When LiCrP$_{2}$O$_{7}$ [C2] is calculated with r2SCAN+U, the r2SCAN+U BTE phonon MFP at 50% thermal conductivity accumulation at room temperature is 7.4 nm and the r2SCAN+U BTE 4ph share of heat-carrying phonon scattering at room temperature is 37.6 %.

We ran r2SCAN+U on Ba6Y2Fe4O15 [P2/c] and found that its r2SCAN+U BTE phonon MFP at 50% thermal conductivity accumulation at room temperature is 21.1 nm and its r2SCAN+U BTE 4ph share of heat-carrying phonon scattering at room temperature is 12.8 %.

We ran r2SCAN+U on Bi$_{2}$MnPdO$_{6}$ [C2/c] and found that its r2SCAN+U BTE phonon MFP at 50% thermal conductivity accumulation at room temperature is 36.3 nm and its r2SCAN+U BTE 4ph share of heat-carrying phonon scattering at room temperature is 9.0 %.

We ran r2SCAN+U on Fe2Ga2Sb2O9 [Pbam] and found that its r2SCAN+U BTE phonon MFP at 50% thermal conductivity accumulation at room temperature is 83.8 nm and its r2SCAN+U BTE 4ph share of heat-carrying phonon scattering at room temperature is 20.8 %.

We ran r2SCAN+U on huntite-type LaFe$_{3}$(BO$_{3}$)$_{4}$ and found that its r2SCAN+U BTE phonon MFP at 50% thermal conductivity accumulation at room temperature is 10.9 nm and its r2SCAN+U BTE 4ph share of heat-carrying phonon scattering at room temperature is 17.6 %.

We ran r2SCAN+U on Co$_{2}$FeO$_{4}$ [Imma] and found that its r2SCAN+U BTE phonon MFP at 50% thermal conductivity accumulation at room temperature is 189.6 nm, its r2SCAN+U BTE 4ph share of heat-carrying phonon scattering at room temperature is 3.4 % and its Δκ$_{lat}$/κ$_{lat}$ on full isotopic enrichment of every element (r2SCAN+U, 300 K) is 0.19 %.

We ran r2SCAN+U on BaCuO$_{2}$ [Cmcm] and found that its r2SCAN+U BTE phonon MFP at 50% thermal conductivity accumulation at room temperature is 37.9 nm and its r2SCAN+U BTE 4ph share of heat-carrying phonon scattering at room temperature is 4.9 %.

When BaLaSmCuO$_{5}$ [Cmmm] is calculated with r2SCAN+U, the r2SCAN+U BTE phonon MFP at 50% thermal conductivity accumulation at room temperature is 13.9 nm and the r2SCAN+U BTE 4ph share of heat-carrying phonon scattering at room temperature is 9.5 %.

We ran r2SCAN+U on Ba$_{2}$Co(SO$_{3}$)$_{3}$ [P$\bar{1}$] and found that its r2SCAN+U BTE phonon MFP at 50% thermal conductivity accumulation at room temperature is 17.5 nm and its r2SCAN+U BTE 4ph share of heat-carrying phonon scattering at room temperature is 18.8 %.